At the optB88-vdW//r2SCAN+rVV10 level, the reaction [C6H5N]H* + Zr(NMe2)4 → [C6H5N]Zr(NMe2)3* + HNMe2 (Zr(NMe2)4 = tetrakis(dimethylamido)zirconium) at a full inhibitor layer of aniline (bound by aniline → C6H6N* + ½ H2; 2.7 per nm²) on bare (110) face of tungsten (1.48 nm² of surface per supercell) (remark: not checked against measurements) shows a ΔE‡ relative to the separated reactants of -0.13 eV, an energy barrier with respect to the adsorbed state of 1.04 eV, a reaction energy to the adsorbed products, relative to the separated reactants of -1.12 eV and a ΔE_rxn (separated reactants → separated products) of -0.66 eV. At the r2SCAN+rVV10 level, the reaction [C6H5N]H* + Hf(NMe2)4 → [C6H5N]Hf(NMe2)3* + HNMe2 (Hf(NMe2)4 = tetrakis(dimethylamido)hafnium) at a full inhibitor layer of aniline (bound by aniline → C6H6N* + ½ H2; 3.3 per nm²) on bare Ru(10-10) (0.92 nm² cell) (remark: not checked against measurements; r2SCAN+rVV10's magnetism here may be an artefact) shows a ΔE‡ relative to the separated reactants of 0.58 eV, a reaction energy to the adsorbed products, relative to the separated reactants of -0.08 eV and a ΔE_rxn (separated reactants → separated products) of -0.48 eV. According to rev-vdW-DF2//r2SCAN+rVV10, the reaction Ru(tmm)(CO)3 → Ru(tmm)(CO)2* + CO* (Ru(tmm)(CO)3 = tricarbonyl(trimethylenemethane)ruthenium) at a full inhibitor layer of butanoic acid (bound by nPrCOOH → C4H7O2* + ½ H2; 5.6 per nm²) on pristine TiN(100) (1.78 nm² of surface per supercell) (remark: not checked against measurements; from a constrained structure, not a true saddle) has a ΔE‡ relative to the separated reactants of 4.70 eV and a shift of the transition-state energy by the inhibitor, inhibited less uninhibited surface, each at its best site of 5.00 eV. At the optB88-vdW//r2SCAN+rVV10 level, the reaction HfCp(OMe)3 → C8H13HfO3* + H* (by C-H scission, with the H going to the surface's N; HfCp(OMe)3 = (cyclopentadienyl)trimethoxohafnium) on distorted bare cubic TaN(100) surface (1.54 nm² of surface per supercell) (remark: r2SCAN+rVV10 missed its lab check on barriers; a structure isn't fully relaxed; its electronic state is in doubt; the ideal slab's distortion is peculiar to this cell) shows a ΔE‡ relative to the separated reactants of -2.76 eV. At the r2SCAN+rVV10 level, the reaction O-H* + SiH2I2 → O-SiH2I* + HI at a full inhibitor layer of (dimethylamino)trimethylsilane (bound by SiMe3(NMe2) + H* → SiC3H9* + C2H7N; 2.8 per nm²) on amorphous SiO2 with 4.1 OH per nm² (1.45 nm² cell) (remark: not checked against measurements; one patch of a glass that a learned potential made; the slab has a lower form) shows a ΔE‡ relative to the separated reactants of 1.14 eV, an energy barrier with respect to the adsorbed state of 1.56 eV, a shift of the transition-state energy by the inhibitor, inhibited less uninhibited surface, each at its best site of 0.97 eV, a reaction energy to the adsorbed products, relative to the separated reactants of -0.34 eV and a ΔE_rxn (separated reactants → separated products) of -0.09 eV. According to rev-vdW-DF2//r2SCAN+rVV10, the reaction [C6H6N]* + Ru(EtCp)2 → EtCp* + [C6H6N]Ru(EtCp) (Ru(EtCp)2 = bis(ethylcyclopentadienyl)ruthenium) at a full inhibitor layer of aniline (bound by aniline → C6H6N* + ½ H2; 4.3 per nm²), less one molecule per cell, on pristine NiAl(110) (0.92 nm² of surface per supercell) (remark: not checked against measurements; a higher saddle may lie on the way; a lower path may exist; from a constrained structure, not a true saddle) has a ΔE‡ relative to the separated reactants of 3.30 eV. According to r2SCAN+rVV10, the reaction [C4H10O3P]H* + Ru(EtCp)2 → [C4H10O3P]Ru(EtCp)* + EtCpH (Ru(EtCp)2 = bis(ethylcyclopentadienyl)ruthenium) at a full inhibitor layer of butylphosphonic acid (bound by BuPO3H2 + OH* → PC4H10O3* + H2O; 3.8 per nm²) on model Ru native oxide: disordered RuO₂ overlayer on Ru(0001), 3.8 OH per nm² (1.57 nm² of surface per supercell) (remark: not checked against measurements; a spectator ligand has slipped on or left its metal; from a constrained structure, not a true saddle; one patch of a glass that a learned potential made) has a ΔE‡ relative to the separated reactants of 1.91 eV and an energy barrier with respect to the adsorbed state of 2.84 eV. At the rev-vdW-DF2//r2SCAN+rVV10 level, the reaction MoO2Cl2 → MoOCl2* + O* at a full inhibitor layer of butanethiol (bound by BuSH → C4H9S* + ½ H2; 7.0 per nm²), less one molecule per cell, on bare (111) face of rhodium (0.99 nm² of surface per supercell) (remark: not checked against measurements; an unconfirmed saddle; its electronic state is in doubt; r2SCAN+rVV10's magnetism here may be an artefact; the reference layer relaxed to a lower form) shows a ΔE‡ relative to the separated reactants of 1.32 eV, an energy barrier with respect to the adsorbed state of 1.94 eV and a shift of the transition-state energy by the inhibitor, inhibited less uninhibited surface, each at its best site of 2.40 eV. According to optB88-vdW//r2SCAN+rVV10, the reaction MoO2Cl2 → MoO2Cl2* (between the inhibitors) at a full inhibitor layer of hexanethiol (bound by HexSH → C6H13S* + ½ H2; 5.9 per nm²) on bare (110) face of molybdenum (1.54 nm² of surface per supercell) (remark: not checked against measurements; the inhibitors move aside, over an unknown barrier; the top may be a constrained point on the way into the layer) has a ΔE‡ relative to the separated reactants of 1.40 eV and an energy barrier with respect to the adsorbed state of 2.10 eV. According to rev-vdW-DF2//r2SCAN+rVV10, the reaction Ru(C6H6)(chd) → C12H13Ru* + H* (by C-H scission; Ru(C6H6)(chd) = (benzene)(1,3-cyclohexadiene)ruthenium) at a full inhibitor layer of aniline (bound by aniline → C6H6N* + ½ H2; 5.4 per nm²), less one molecule per cell, on bare (111) face of copper (1.48 nm² of surface per supercell) (remark: not checked against measurements; a higher saddle may lie on the way; an unconfirmed saddle) has a ΔE‡ relative to the separated reactants of 3.21 eV, an energy barrier with respect to the adsorbed state of 3.80 eV and a shift of the transition-state energy by the inhibitor, inhibited less uninhibited surface, each at its best site of 2.90 eV. At the r2SCAN+rVV10 level, the reaction O-H* + MoCl5 → O-MoCl4* + HCl at a full inhibitor layer of ethanol (bound by EtOH + OH* → C2H5O* + H2O; 3.4 per nm²) on amorphous WO₃ slab with a surface OH density of 4.1 per nm², modeling the native oxide on tungsten (1.46 nm² of surface per supercell) (remark: not checked against measurements; a surface atom is drawn up, over an unknown barrier; from a constrained structure, not a true saddle; one patch of a glass that a learned potential made; the products lie above the transition state) shows a ΔE‡ relative to the separated reactants of -0.48 eV and a shift of the transition-state energy by the inhibitor, inhibited less uninhibited surface, each at its best site of -0.28 eV. At the ωB97M-V//r2SCAN+rVV10 level, the reaction [C3H7O]* + HfCl4 → Cl* + [C3H7O]HfCl3 at a full inhibitor layer of isopropanol (bound by iPrOH + OH* → C3H7O* + H2O; 5.0 per nm²) on amorphous HfO2 with 6.7 OH per nm² (1.19 nm² cell) (remark: not checked against measurements; one patch of a glass that a learned potential made; other bonds change too; the top may be a constrained point on the way into the layer) shows a ΔE‡ relative to the separated reactants of 0.26 eV.